{"formula": "SbAsTe3", "sg": "Pnma", "xc": "TASK", "mean electron effective mass [m_e]": 0.17}
{"formula": "MgPb4S4Se", "sg": "Imm2", "xc": "hybrid DFT (HSE06)", "mean electron effective mass [m_e]": 0.23}
{"formula": "CsAuS2", "sg": "P4/mbm", "xc": "DFT (r2SCAN)", "mean electron effective mass [m_e]": 0.61}
{"formula": "Rb2LiRhH6", "sg": "P-3m1", "xc": "TM", "mean electron effective mass [m_e]": 1.03}
{"formula": "SrPbGeSe4", "sg": "Ama2", "xc": "DFT (r2SCAN)", "mean electron effective mass [m_e]": 0.57}
{"formula": "CaPb4S5", "sg": "Immm", "xc": "DFT (LDA)", "mean electron effective mass [m_e]": 0.25}
{"formula": "YClBr2", "sg": "C2/m", "xc": "r²SCAN+D3(BJ)", "remark": "doubtful", "mean electron effective mass [m_e]": 1.36}
{"formula": "Tl2MnGeCl6", "sg": "R-3", "xc": "DFT (r2SCAN)", "remark": "not the ground state; doubtful", "mean electron effective mass [m_e]": 0.75}
{"formula": "Mg3SnSTe3", "sg": "Cm", "xc": "WC", "remark": "doubtful: the gap is so narrow that the bands may be inverted", "mean electron effective mass [m_e]": 0.25}
{"formula": "Mg5SeTe4", "sg": "I-4m2", "xc": "DFT (r2SCAN)", "mean electron effective mass [m_e]": 0.24}
{"formula": "Y4S3O4", "sg": "Amm2", "xc": "DFT (PBEsol)", "mean electron effective mass [m_e]": 0.33}
{"formula": "RbKSb2S4", "sg": "C2", "xc": "AM05", "mean electron effective mass [m_e]": 0.59}
{"formula": "Cs4BaCaCl4IBr3", "sg": "Amm2", "xc": "hybrid DFT (HSE06)", "mean electron effective mass [m_e]": 0.39}
{"formula": "Mg3Zn2SSe4", "sg": "C2", "xc": "PBEsol+D3(BJ)", "mean electron effective mass [m_e]": 0.16}
{"formula": "BaMg2Bi2", "sg": "I4/mmm", "xc": "AM05", "remark": "doubtful: the gap is so narrow that the bands may be inverted", "mean electron effective mass [m_e]": 0.26}
{"formula": "NiO2", "sg": "R-3m", "case": "sheet, 3 layers", "xc": "rVV10", "mean electron effective mass [m_e]": 0.90}
{"formula": "In5P3Sb2", "sg": "C2", "xc": "DFT (r2SCAN)", "mean electron effective mass [m_e]": 0.04}
{"formula": "Ga2SSeTe", "sg": "Cm", "xc": "DFT (LDA)", "mean electron effective mass [m_e]": 0.16}
{"formula": "SnGeSe2", "sg": "P21/c", "case": "sheet, 1 layer", "xc": "HISS", "mean electron effective mass [m_e]": 0.22}
{"formula": "NbSe2IBr", "sg": "P-1", "case": "sheet, 1 layer", "xc": "HSE06+D3(BJ)", "mean electron effective mass [m_e]": 0.81}
{"formula": "KTiO6I", "sg": "P312", "xc": "DFT (PBEsol)", "mean electron effective mass [m_e]": 0.77}
{"formula": "Na2GaBO4", "sg": "I-4", "xc": "DFT (PBEsol)", "mean electron effective mass [m_e]": 0.43}
{"formula": "BaMg2N2O8", "sg": "P-3", "xc": "DFT (PBEsol)", "mean electron effective mass [m_e]": 0.57}
{"formula": "K3NbO2SeS", "sg": "Cm", "xc": "DFT (r2SCAN)", "mean electron effective mass [m_e]": 1.23}